First-principles data

Mn substituting for Cu at the (211) twin boundary in θ-CuAl2, with 1.36 solute atoms per square nanometre / DFT-PBEsol (remark: not checked against measurements; may include another fault beside the boundary) / segregation energy at the most favorable site relative to the corresponding bulk CuAl2 site, negative if segregating: -0.21 eV